First-principles data

formula	system	method	remark	result
freestanding ZrO₂ membrane with (100) faces and 8 cation layers, derived from the tetragonal P42/nmc polymorph	orientation given for a 3.6 × 3.6 × 5.2 Å bulk cell, 1×2 slab cell, adsorbate-free	r2SCAN+rVV10	not checked against measurements; it may have no barrier to the lower form; only metastable	specific surface energy (mean of both faces) 1.8 J/m^2; energy with respect to the bulk monoclinic (P21/c) phase 587.6 meV per cation; excess energy over the most stable geometry identified for the same slab 65 meV per cation; absolute vacuum-level difference between the two surfaces 0.41 eV
isolated slab with 8 metal-atom layers built from bulk ferroelectric Pca21 HfO₂ in the (100) orientation	polar along c, both faces bare	HSE06 on r2SCAN+rVV10 geometries	not checked against measurements	specific surface energy (mean of both faces) 1.5 J/m^2; energy with respect to the bulk monoclinic (P21/c) phase 374.6 meV per cation; parent-crystal ΔE vs. bulk monoclinic (P21/c) 72.4 meV per cation; absolute vacuum-level difference between the two surfaces 0.00 eV